DFT results

Q: What does r2SCAN+rVV10//rev-vdW-DF2 give for H$_{2}$O adsorbed on the Mo(321) surface with 1.8 preadsorbed acetylacetonate ligands per nm² (1.67 nm² cell, acac: acetylacetonate) (remark: the same calculation in rev-vdW-DF2 missed its lab check on clean surfaces; the layer has a lower arrangement that the search missed; the clean surface's cell may differ in width)?
A: The change in E$_{ads}$ with respect to the pristine surface (positive = less strongly bound) is 0.02 eV.

Task: estimate the r2SCAN+rVV10//rev-vdW-DF2 result for RhCl(CO)$_{2}$ adsorbed on Si-terminated RhSi(011) (MnP type, axes b < a < c) carrying 7.6 preadsorbed I per nm² (simulation cell of 1.58 nm² in the surface plane) (remark: the same calculation in rev-vdW-DF2 missed its lab check on clean surfaces; it may split as it lands; it binds differently on the clean surface).
Answer: change in E$_{ads}$ with respect to the pristine surface (positive = less strongly bound) 2.41 eV

Task: estimate the rev-vdW-DF2 result for N$_{2}$O coadsorbed with EtCp on Rh(111) (EtCp preadsorbed at 1.9 nm⁻²) (simulation cell of 1.57 nm² in the surface plane) (remark: this method missed its lab check on clean surfaces; the clean surface's cell may differ in width).
Answer: change in E$_{ads}$ with respect to the pristine surface (positive = less strongly bound) -0.25 eV

Task: estimate the RPBE//rev-vdW-DF2 result for Cu(hfac)(cod) adsorbed on Al-terminated θ-CuAl2(001) precovered with 1.6 hfac per nm² (1.83 nm² cell, cod: 1,5-cyclooctadiene, hfac: hexafluoroacetylacetonate) (remark: the same calculation in rev-vdW-DF2 missed its lab check on clean surfaces; the surface itself rearranges; the layer rearranges into a higher form than its reference, and a lower one may exist; an adsorbed state may be short-lived; it may split as it lands; a bond is so stretched that an adsorbate may be little more than its pieces; the clean surface was searched harder than the layer; it binds differently on the clean surface).
Answer: change in E$_{ads}$ with respect to the pristine surface (positive = less strongly bound) 1.17 eV

Task: estimate the r2SCAN+rVV10//rev-vdW-DF2 result for Ru(Me-amd)2(CO)2 adsorbed on Ru(0001) precovered with 5.0 CH3 per nm² (1.59 nm² cell, Me-amd: N,N'-dimethylacetamidinate) (remark: the same calculation in rev-vdW-DF2 missed its lab check on clean surfaces; it binds differently on the clean surface).
Answer: change in E$_{ads}$ with respect to the pristine surface (positive = less strongly bound) 2.89 eV

Q: What does rev-vdW-DF2 give for Si2Cl6 adsorbed on Co/Si-terminated CoSi(100) precovered with 2.6 CH2CHCH2 per nm² (1.17 nm² cell) (remark: this method missed its lab check on clean surfaces; it may split as it lands; an adsorbed state may be short-lived)?
A: The change in E$_{ads}$ with respect to the pristine surface (positive = less strongly bound) is 0.22 eV.

Task: estimate the RPBE//rev-vdW-DF2 result for Si2Cl6 adsorbed on Si-terminated Mo3Si(110) precovered with 14.8 O per nm² (1.35 nm² cell) (remark: the same calculation in rev-vdW-DF2 missed its lab check on clean surfaces; the surface itself rearranges; the layer rearranges into a lower form than its reference; the layer has a lower arrangement that the search missed; it binds differently on the clean surface).
Answer: change in E$_{ads}$ with respect to the pristine surface (positive = less strongly bound) -0.71 eV

Q: What does optB88-vdW//rev-vdW-DF2 give for N$_{2}$O adsorbed on Ir(111) with an Cl precoverage of 7.8 nm⁻² (simulation cell of 1.03 nm² in the surface plane) (remark: the same calculation in rev-vdW-DF2 missed its lab check on clean surfaces; the search may have missed a lower arrangement of the layer; it binds differently on the clean surface)?
A: The change in E$_{ads}$ with respect to the pristine surface (positive = less strongly bound) is 0.36 eV.

Q: What does rev-vdW-DF2 give for AlH(CH$_{3}$)$_{2}$ adsorbed on the CH$_{3}$O-precovered Al-terminated Al$_{3}$Ta(110) surface (8.6 CH$_{3}$O/nm²) (simulation cell of 1.4 nm² in the surface plane) (remark: this method missed its lab check on clean surfaces; the surface itself rearranges; the layer rearranges into a higher form than its reference, and a lower one may exist; an adsorbed state may be short-lived; the layer has a lower arrangement that the search missed; it binds differently on the clean surface)?
A: The change in E$_{ads}$ with respect to the pristine surface (positive = less strongly bound) is 1.15 eV.

Task: estimate the r2SCAN+rVV10//rev-vdW-DF2 result for SiH$_{3}$SiH$_{2}$ adsorbed on a silicon-terminated TaSi$_{2}$(10-12) slab precovered with 6.5 iodine atoms per nm² (simulation cell of 1.53 nm² in the surface plane) (remark: the same calculation in rev-vdW-DF2 missed its lab check on clean surfaces; the surface itself rearranges; an adsorbed state may be short-lived; the search may have missed a lower arrangement of the layer; the clean surface was searched harder than the layer).
Answer: change in E$_{ads}$ with respect to the pristine surface (positive = less strongly bound) 2.25 eV

Task: estimate the optB88-vdW//rev-vdW-DF2 result for Ru(dmbd)(CO)3 adsorbed on Al-terminated RuAl(100) precovered with 22.3 Ru per nm² (1.61 nm² cell, dmbd: 2,3-dimethylbutadiene) (remark: the same calculation in rev-vdW-DF2 missed its lab check on clean surfaces; an adsorbed state may be short-lived; it may split as it lands; the search may have missed a lower arrangement of the layer; it binds differently on the clean surface).
Answer: change in E$_{ads}$ with respect to the pristine surface (positive = less strongly bound) -3.82 eV

Task: estimate the rev-vdW-DF2 result for Al(CH$_{3}$)$_{2}$ on the Al/Co-terminated (110) surface of CoAl at an initial Cl coverage of 6.6 atoms nm⁻² (simulation cell of 0.91 nm² in the surface plane) (remark: this method missed its lab check on clean surfaces; an adsorbed state may be short-lived; it binds differently on the clean surface).
Answer: change in E$_{ads}$ with respect to the pristine surface (positive = less strongly bound) 0.08 eV

Q: What does RPBE//rev-vdW-DF2 give for AlCl3 coadsorbed with a pre-existing acetylacetonate adlayer (2.5 acac per nm²) on an Al/Sc-terminated Al3Sc(111) slab (2.03 nm² cell, acac: acetylacetonate) (remark: the same calculation in rev-vdW-DF2 missed its lab check on clean surfaces; the layer rearranges into a higher form than its reference, and a lower one may exist; the clean surface's cell may differ in width)?
A: The change in E$_{ads}$ with respect to the pristine surface (positive = less strongly bound) is 0.31 eV.

Task: estimate the RPBE//rev-vdW-DF2 result for Ni(CH2CHCH2)Cp adsorbed on Al/Ni-terminated NiAl(110) precovered with 22.4 Ni per nm² (0.94 nm² cell) (remark: the same calculation in rev-vdW-DF2 missed its lab check on clean surfaces; it binds differently on the clean surface).
Answer: change in E$_{ads}$ with respect to the pristine surface (positive = less strongly bound) -1.80 eV

Q: What does RPBE//rev-vdW-DF2 give for SiH$_{3}$SiH$_{2}$SiH$_{2}$* on CsCl-structured RuSi(110), Ru/Si-terminated, precovered with 14.4 Si nm⁻² (simulation cell of 0.97 nm² in the surface plane) (remark: the same calculation in rev-vdW-DF2 missed its lab check on clean surfaces; the surface itself rearranges; an adsorbate has partly split)?
A: The change in E$_{ads}$ with respect to the pristine surface (positive = less strongly bound) is 2.16 eV.

Q: What does r2SCAN+rVV10//rev-vdW-DF2 give for SiH$_{2}$I$_{2}$_ad on the Si termination of tetragonal WSi$_{2}$(112) already bearing W adatoms at an areal density of 18.5 nm⁻² (simulation cell of 1.24 nm² in the surface plane) (remark: the same calculation in rev-vdW-DF2 missed its lab check on clean surfaces; an adsorbed state may be short-lived; it may split as it lands; the layer is metastable; it binds differently on the clean surface)?
A: The change in E$_{ads}$ with respect to the pristine surface (positive = less strongly bound) is -1.62 eV.